Simulation summary

## the gas-phase dissociative ionization e⁻ + ZnH(OMe) → ZnH + OCH3⁺ (rearranged) + 2 e⁻
r2SCAN-D4//ωB97X-D3(BJ) results
remark: not checked against measurements
thermochemical threshold at 0 K: 10.93 eV